delafossite CuAlO₂ (#166) by PBE+D3(BJ) → effective mass of electrons 0.68 m_0